Computed values

Y2Zr2N3 [C2/m] was studied in a search for other structures (r²SCAN, from learned potentials' guesses), where its relative energy of the lowest competing CSP structure (this crystal = 0) equals 10 meV per atom.